DFT results

HSE06 predicts that a Fe$_{\mathrm{Mg}}$ center in periclase (magnesia) (charge +2, spin 2, about D4h symmetry, nucleus: Mg with 6 O at 2.06 to 2.16 Å, 4.25 Å from the atom with the most spin, mean of 2 alike) (remark: the isotropic part lacks core polarization) has an isotropic part of the ²⁵Mg hyperfine tensor of -0.39 MHz and an anisotropic ²⁵Mg hyperfine coupling constant b (A∥ = a + 2b) of -0.13 MHz.
DD-PBE0 on HSE06 geometries predicts that the Mg$_{\mathrm{Al}}$-Zn$_{\mathrm{Al}}$ complex in corundum (aluminum oxide) (charge -1, spin 1/2, about C1 symmetry, nucleus: Mg with 6 O at 1.93 to 2.09 Å, part of the defect, 1.98 Å from the atom with the most spin) (remark: HSE06, which gave the structure, may spread the hole too far; the isotropic part lacks core polarization) has an isotropic part of the ²⁵Mg hyperfine tensor of 2.40 MHz and an anisotropic ²⁵Mg hyperfine coupling constant b (A∥ = a + 2b) of -0.42 MHz.
HSE06 gives the Be$_{\mathrm{Al}}$-Mg$_{\mathrm{Al}}$ complex in wurtzite aluminum nitride (charge -1, spin 1/2, about Cs symmetry, nucleus: Mg with 4 N at 1.98 to 2.20 Å, part of the defect, 2.2 Å from the atom with the most spin) (remark: the isotropic part lacks core polarization) an isotropic part of the ²⁵Mg hyperfine tensor of 3.87 MHz and an anisotropic ²⁵Mg hyperfine coupling constant b (A∥ = a + 2b) of -2.21 MHz.
HSE06 gives Be on B's site next to Mg on B's site in BN in F-43m (charge -1, spin 1/2, about Cs symmetry, nucleus: Mg with 4 N at 1.82 to 1.85 Å, part of the defect, 1.85 Å from the atom with the most spin) (remark: the isotropic part lacks core polarization) an isotropic part of the ²⁵Mg hyperfine tensor of 0.55 MHz and an anisotropic ²⁵Mg hyperfine coupling constant b (A∥ = a + 2b) of -4.09 MHz.